Calculated properties

Crystal; Symmetry; Case; Theory; Remark; Smallest-magnitude principal value of the ⁹¹Zr hyperfine tensor [MHz]; Intermediate-magnitude principal value of the ⁹¹Zr hyperfine tensor [MHz]; Largest-magnitude principal value of the ⁹¹Zr hyperfine tensor [MHz]
monoclinic ZrO2; P2_1/c; Ta_Zr-Ga_Zr, charge +1, spin 1/2, about C1 symmetry, nucleus: Zr with 7 O at 2.04 to 2.30 Å, 2.3 Å from the atom with the most spin; hybrid DFT (HSE06); "a lower, rearranged state exists; the isotropic part is numerically unsure by about 3 MHz; the isotropic part lacks core polarization"; 8.38; 8.91; 10.4